DFT results

Q: What does vdW-DF3-opt1 give for orthorhombic TiTaPtAl₃ (space group Amm2, #38)?
A: The formation energy is -0.5 eV/atom.

Task: estimate the BLYP result for tetragonal Hf₂Ti₂CN₃ (space group P4mm, #99).
Answer: formation energy -1.5 eV/atom

Task: estimate the HSE result for NiCuGa (space group Amm2).
Answer: formation energy -0.1 eV/atom

Q: What does vdW-DF2 give for tetragonal Mg₄AlSn (space group P4/mmm, #123)?
A: The formation energy is -0.1 eV/atom.

Q: What does LDA give for tetragonal In₂PSb (space group I-42d, #122)?
A: The formation energy is -0.1 eV/atom.

Task: estimate the MACE-MPA-0 (machine-learned potential) result for tetragonal Ti₄WRu₃ (space group P4/mmm, #123).
Answer: formation energy -0.6 eV/atom

Q: What does r²SCAN give for monoclinic BePbSn₂Te₄ (space group P2/m, #10)?
A: The formation energy is -0.1 eV/atom.

Task: estimate the MACE-MPA-0+D3(BJ) (machine-learned potential) result for monoclinic ScSb₃Se₄S₂ (space group Pm, #6).
Answer: formation energy -0.7 eV/atom